When a neutral silicon vacancy defect (next to 2 Si, 4 Ta and 2 Ti) in TiTa2VSi8 in C2 (vs. pure elements, 36 atoms/cell) is calculated with r2SCAN+rVV10 (remark: doubtful: it includes the strain energy of another functional's geometry), the formation energy is -0.35 eV.
We ran optB88-vdW on a neutral O vacancy (3-fold site) in Ba2BiNbO6 in R3 (30-atom cell, from the pure elements) (remark: doubtful: it includes the strain energy of another functional's geometry) and found that its formation energy is 4.03 eV.
We ran hybrid DFT (HSE06) on neutral gallium on the phosphorus site (next to 2 Al and 2 Ga) in Ga3AlP3As in Pm (vs. pure elements, 32 atoms/cell) (remark: doubtful: it includes the strain energy of another functional's geometry) and found that its formation energy is 3.64 eV.
When neutral germanium on the silicon site (next to 1 Ge and 3 Si) in GeSi3 in Pmm2 (32-atom cell, Ge-rich growth conditions) is calculated with DFT (PBEsol), the formation energy is 0.06 eV.
We ran DFT (PBEsol) on neutral copper on the platinum site (next to 4 Hf and 8 Pt) in HfPt6Cu in P4/mmm (vs. pure elements, 32 atoms/cell) and found that its formation energy is 0.58 eV.
We ran PET-MAD-S 1.6 (machine-learned potential) on neutral scandium on the tin site in Sc3Pt2Sn3 in P31m (vs. pure elements, 24 atoms/cell) and found that its formation energy is -0.35 eV.
When a neutral calcium vacancy defect in CaCuO2 in Cmmm (vs. pure elements, 32 atoms/cell) is calculated with DFT (PBEsol), the formation energy is 7.42 eV.
When a neutral lithium vacancy defect in RbLi2YCl6 in R-3 (vs. pure elements, 40 atoms/cell) is calculated with optPBE-vdW (remark: doubtful: it includes the strain energy of another functional's geometry), the formation energy is 4.96 eV.
When a neutral tin vacancy defect (next to 6 In and 6 Sn) in In4Sn5 in I4/mmm (27-atom cell, In-rich growth conditions) is calculated with DFT (r2SCAN), the formation energy is 0.23 eV.
We ran PET-OMat-S (machine-learned potential) on a neutral tantalum self-interstitial in Ta2W2Mo3P7 in P3m1 (vs. pure elements, 56 atoms/cell) and found that its formation energy is 6.47 eV.
When the neutral fluorine interstitial in In2Ga2PAs3 in Pm (vs. pure elements, 32 atoms/cell) is calculated with PBEsol+D3(BJ) (remark: doubtful: it includes the strain energy of another functional's geometry), the formation energy is -2.25 eV.
We ran optB86b-vdW on a neutral Sc vacancy in CaScSb in I4/mmm (30-atom cell, from the pure elements) (remark: doubtful: it includes the strain energy of another functional's geometry) and found that its formation energy is 0.71 eV.
We ran DFT-LDA on a neutral F interstitial in In3Ga4P5As2 in Cm (42-atom cell, from the pure elements) (remark: doubtful: it includes the strain energy of another functional's geometry) and found that its formation energy is -1.84 eV.
We ran r2SCAN+D3(BJ) on the neutral carbon interstitial in Cu7BiO12 in Im-3 (vs. pure elements, 40 atoms/cell) and found that its formation energy is -0.59 eV.
When a neutral silicon vacancy defect (next to 6 Ru and 3 Zr) in ZrRuSi in Cc (vs. pure elements, 36 atoms/cell) is calculated with DFT (PBEsol), the formation energy is 3.27 eV.
We ran DFT-LDA on a neutral phosphorus vacancy defect (site 7 of 7) in In3GaAl3P7 in Cm (vs. pure elements, 42 atoms/cell) (remark: doubtful: it includes the strain energy of another functional's geometry) and found that its formation energy is 2.42 eV.